Crystal & Case & Theory & Q$_{Bader}$(Sc), mean [e] & Q$_{Bader}$(Hf), mean [e] & Q$_{Bader}$(O), mean [e] \\
\hline
antipolar orthorhombic (Pbca) HfO2 with Sc on 12.5% of the cation sites and compensating vacancies on 3.12% of the O sites & clamped to the polar phase's (001) plane at +2% biaxial strain, in its own lowest orientation, one quasi-random Hf28Sc4O62 cell & r2SCAN+rVV10 & 2.13 & 2.72 & -1.37 \\